First-principles data

Compound; Symmetry; Case; Method; Remark; Result
dissociation of adsorbed SiHF2 into adsorbed SiHF and adsorbed F on the Ru/Si-terminated (110) surface of CsCl-type RuSi; -; -; r²SCAN+rVV10//rev-vdW-DF2; the same calculation in rev-vdW-DF2 missed its lab check; activation energy from the adsorbed reactant 1.51 eV
amorphous InGaZnO4 with a low mass density of 5.53 g cm⁻³; -; "O atom (bonded to 1 In, 2 Ga and 1 Zn; 3.44 Å from the defect) at interstitial H (charge -1; as a hydroxyl; nearest metals In at 2.5 Å, Ga at 2.6 Å, In at 2.8 Å, In at 2.8 Å and Zn at 2.9 Å)"; r²SCAN; "not checked against measurements; a learned potential made the glass; it may ionize in a larger cell; metals trap two of the electrons, and in HSE06 such forms are almost never as stable as charge +1; without the cell's charged background, about 0.2 eV higher per unit of positive charge; with the core hole its sign may differ"; "O 1s binding energy shift in the initial-state approximation, relative to the O mean in the pristine film 0.28 eV; initial-state ΔBE(O 1s) vs. the same atom without the defect 0.08 eV"
Ir(acac)3 in the solid state; -; molecular solid, space group: P21/c, formula units per primitive cell: 4, packing: hypothetical, from the Cr analog; PBE0-D4//rev-vdW-DF2; "the same calculation in rev-vdW-DF2 missed its lab check on differences between like compounds; melting and decomposition are ignored; this method overstates metal-organics' vapor pressures, on average over tenfold"; "log10 of the vapor pressure in Pa at 25 °C -3.5; log10 of the vapor pressure in Pa at 125 °C 2.1; log10 of the vapor pressure in Pa at 175 °C 4.0; log10 of the vapor pressure in Pa at 225 °C 5.4; sublimation point at 1 Torr 398 K"
chlorine-passivated (2×1) reconstruction of the silicon (001) surface, outside the reaction site; -; reaction Cl* + H* → HCl(g) (recombinative desorption) at the two atoms of one dimer (Si-Cl and Ge-H), surface supercell of 2.36 nm²; HSE06-D3(BJ)//r²SCAN+rVV10; r2SCAN+rVV10 missed its lab check on barriers; "forward reaction barrier, Ea,fwd 2.11 eV; reverse activation barrier measured from the adsorbed final state 0.16 eV; effective energy barrier including the desorption step (largest climb from any state to any later state) 2.60 eV"
GaAs; #216; copper interstitial at the Ga-core 30-degree Shockley partial, Burgers vector 1/6⟨112⟩, line along ⟨110⟩, glide plane (111), core structure: glide set, with its core atoms paired along the line, one defect per 16.0 Å of line; HSE06 on r²SCAN geometries; not checked against measurements; "equilibrium charge state q at the dislocation core for EF = E_VBM + Eg/2 1 e; lowest-formation-energy charge state in the bulk crystal, EF at midgap 1 e"
Pt8In2As; #123; r2SCAN-relaxed structure; HSE; -; mean Fermi velocity vF 5.41 ×10⁵ m/s
reaction CF3OH(g) + e⁻ → CF3⁺(g) + OH⁻(g) + e⁻; -; parent molecule: trifluoromethanol; B2GP-PLYP-D3(BJ)//ωB97X-D3(BJ); not checked against measurements; thermochemical reaction threshold ΔE(0 K) 12.08 eV
an O vacancy with added H near the interface of orthorhombic Hf0.5Zr0.5O2(100) on amorphous SiO2; -; 0.7 Å into the orthorhombic Hf0.5Zr0.5O2 from interface 1; TASK; "one site in one model; shallow levels aren't counted; the passivant doesn't stay bonded at the defect; includes a wider rearrangement of the stack; its depth differs with its charge"; "preferred charge state with EF at the top of the valence band of orthorhombic Hf0.5Zr0.5O2 3 e; stable charge state with the Fermi level at the CBM of orthorhombic Hf0.5Zr0.5O2 0.00 e"
a-SiO2 (4.1 OH/nm²); -; "MoO2Br2 adsorbed on a full inhibitor layer of bis(dimethylamino)dimethylsilane (bound by SiMe2(NMe2)2 + H* → SiC4H12N* + C2H7N; 2.1 per nm²), less one molecule per cell,, supercell area of 1.45 nm²"; transition-state theory on r²SCAN+rVV10; "not checked against measurements; one patch of a glass that a learned potential made; the reference layer relaxed to a lower form; the slab has a lower form; with estimated vibrations"; "Arrhenius desorption activation energy of the intact molecule at 400 °C 0.77 eV; log10 of the pre-exponential for desorption of the adsorbed molecule without reaction, in s⁻¹, at 400 °C 17.9; lg(k_des/s⁻¹), molecular desorption, T = 250 °C 10.4; lg(k_des/s⁻¹), molecular desorption, T = 400 °C 12.1; lg(k_des/s⁻¹), molecular desorption, T = 550 °C 13.1"
the aqueous equilibrium [Ni(C2H7O7P2)(H2O)5]⁺ ⇌ [Ni(C2H6O7P2)(H2O)4] + H2O + H⁺; -; ligand, in any protonation state: 1-hydroxyethane-1,1-diphosphonate; r²SCAN-D4/SMD//B3LYP-D4 with no outer waters and a literature proton hydration energy; "the same calculation in ωB97M-V/SMD missed its lab check; the method's mean absolute error on like measurements is 4.0 log units"; pK_a at 25 °C -4.7
gaseous PtI2; -; name: platinum diiodide; CCSD(T)//ωB97X-D3(BJ); "not checked against measurements; includes a large, rough spin-orbit shift"; vertical ionization energy 9.29 eV
Cu; #225; phosphorus on a copper site at a coherent twin boundary (CTB) on (111); RPBE on r²SCAN geometries; not checked against measurements; segregation energy at the site closest to the fault plane (negative = bound) -0.066 eV
hcp Ru asymmetric 22° GB (10 -9 -1 7)/(5 -11 6 7) with interstitial O; -; 136 sites prescreened with a machine-learned potential, this one at rank 11 from the most stable, 0.84 solute atoms per square nanometre; LAK + Landauer transport; "the same calculation in r2SCAN missed its lab check on pure metals' clean boundaries; the solute changed the boundary's structure"; "solute-induced increase in specific grain boundary resistance 0.012 fΩ m²; ASR (area-specific resistance) 0.676 fΩ m²; mean electron reflection probability for incidence from the (10 -9 -1 7) grain 51.3 %; mean electron reflection probability for incidence from the (5 -11 6 7) grain 52.4 %; specific Landauer conductance (per unit area) 0.7671 ×10¹⁵ S/m²"
gas-phase reaction InMe2(NHtBu) → InMe2 + NHtBu; -; -; a collision-limit estimate on ωB97M-V//PBE0-D3(BJ); not checked against measurements; "upper bound on log10(k∞/s⁻¹) at 200 °C -12.8; upper bound on log10(k∞/s⁻¹) at 300 °C -7.0; upper bound on log10(k∞/s⁻¹) at 400 °C -3.0"
β-Si3N4; #176; N-site C, lowest-energy structure taken separately for each charge; HSE; "the supercell may bias an open shell's anisotropy; not checked against measurements"; "ΔE^f (q = 0, hydrostatic, ΔV/V0 = -1.5%) 100 meV; ΔE^f (q = 0, hydrostatic, ΔV/V0 = +1.5%) -99 meV; formation enthalpy change of the defect in charge state 0 with -2% equibiaxial strain in the (001) plane 354 meV; formation enthalpy change of the defect in charge state 0 with +2% equibiaxial strain in the (001) plane -365 meV; E_form(ε = -1%) − E_form(ε = 0), uniaxial σ ∥ [100], q = 0, lowest-energy orientation 51 meV; E_form(ε = +1%) − E_form(ε = 0), uniaxial σ ∥ [100], q = 0, lowest-energy orientation -53 meV"
elementary step CH3CH2CH2* + * → CH3CH2CH* + H* on Ir(111); -; -; optB88-vdW//rev-vdW-DF2; not checked against measurements; energy change of the surface reaction, each species adsorbed on its own -0.14 eV
CH2CH2OH adsorbed on Mo(110) with an Br precoverage of 5.3 nm⁻²; -; A = 1.12 nm²; rev-vdW-DF2; "this method missed its lab check on clean surfaces; the layer rearranges into a higher form than its reference, and a lower one may exist"; "formation energy relative to CH4(g), H2O(g) and H2(g) 1.47 eV; change in adsorption energy relative to the clean surface (positive = weaker binding) 0.58 eV"
pristine W(110) compared with an amorphous Si3N4 surface carrying 4.3 NH2 and 4.3 NH groups per nm²; -; "initial uptake of MoCl5 after the inhibitor 2,2,6,6-tetramethyl-3,5-heptanedione (enol) (100 Pa; a layer with a one-molecule gap in each cell wherever it stays), precursor gas at 10 Pa"; transition-state theory on optB88-vdW//r²SCAN+rVV10 (no better than guessing on published processes); "r2SCAN+rVV10 missed its lab check on sticking probabilities; first steps on ideal surfaces, not a film's selectivity; one patch of a glass that a learned potential made; the slab has a lower form; this approach missed its lab check on selectivity; uptake on Si3N4 may be too high; uptake on W(110) may be too high"; "log10 of the W(110)/Si3N4 uptake rate ratio at 250 °C 0.0; log10 of the W(110)/Si3N4 uptake rate ratio at 400 °C 0.0; log10 of the W(110)/Si3N4 uptake rate ratio at 550 °C 0.2"
isolated neutral Fe–Te atom pair; -; lowest-lying state found, taken as positive with the positive pole at Te; scalar-relativistic r²SCAN; -; "dipole moment μ at an interatomic distance of 1.3 Å -0.07 D; dipole moment μ at an interatomic distance of 1.4 Å -0.58 D; dipole moment μ at an interatomic distance of 1.5 Å -1.22 D; dipole moment μ at an interatomic distance of 1.6 Å -2.00 D; dipole moment μ at an interatomic distance of 1.8 Å -2.68 D; dipole moment μ at an interatomic distance of 2 Å -3.39 D"
hydrogenated amorphous silicon carbonitride (SiCN:H) with 39% H (modelled as Si36N22C28H54); -; reaction Si-C + H2O → Si-OH + H-C of one molecule with one Si-C bond, at one 1.89 Å bond picked as typical, with the attacked Si bonded to 3 N and 1 C, and the leaving C to 2 H and 2 Si at angles of 107°, 110° and 115° to the bond, at the transition state; r²SCAN+rVV10; the glass is a bond-switching model; "partial-Hessian imaginary frequency (remaining host atoms fixed) 1056 1/cm; separation between the Si under attack and the departing C 2.41 angstrom; distance between the attacked Si and the O of the molecule 1.95 angstrom; distance d(O–H) between the molecule's O and the H being transferred 1.25 angstrom; r(leaving C···transferred H) 1.30 angstrom"
prereaction complex for the ligand exchange IrF6(g) + AlCl3(g) → IrClF5(g) + AlCl2F(g); -; S = 3/2; ωB97X-D3(BJ); -; "r_Ir–F (bond cleaved in the reaction) 2.02 angstrom; Ir-F Mayer bond order (bond broken by the reaction) 0.40; r_Al–Cl (bond cleaved in the reaction) 2.20 angstrom; Al-Cl Mayer bond order (bond broken by the reaction) 0.83; iridium–chlorine distance for the bond that the reaction forms 4.33 angstrom; Ir-Cl Mayer bond order (bond formed by the reaction) 0.00"
sapphire (Al2O3); -; O-site Br, M_tot = 2 μ_B at q = +3, M_tot = 1 μ_B at q = +2; r²SCAN; "one charge is never the lowest (negative U); the spin is unsure; one charge would lose its carrier to a band; from an extrapolated curve; such barriers missed their lab check, and real ones can be far lower"; Marcus barrier for hole capture in charge state +2 0.25 eV
short-circuited SrRuO3/PbTiO3/SrRuO3 (001) capacitor with a tetragonal P4mm film and SrO-terminated electrodes; -; 17 cation planes thick, ending in TiO2, cubic perovskite SrRuO3 strained to fit the film, abrupt single-domain model, with Hf in place of all the outermost cations at its top interface; LDA on r²SCAN+rVV10 geometries; "not checked against measurements; sensitive to spin; a band edge is near the Fermi level in r2SCAN+rVV10, so carriers may spill into the film; carriers spilled into the film in r2SCAN+rVV10, so barriers and fields reflect a pinned band edge, not the interface; such voltages were far off in lab checks, mostly with the wrong sign"; built-in voltage Vbi (top minus bottom electron barrier, D = 0) -0.22 V
gaseous InClI⁻; -; singlet, anion of: chloroiodoindium; ωB97X-D3(BJ); -; "In Hirshfeld charge 0.01 e; Cl Hirshfeld charge -0.50 e; I Hirshfeld charge -0.51 e"